Computed values

r2SCAN gives monoclinic BeB₁₀C₄ [C2] a volume of 7.0 Å3/atom.

r2SCAN gives Cu3Au-type TiPt₃(111) surface a surface energy γ of 1.84 J m⁻².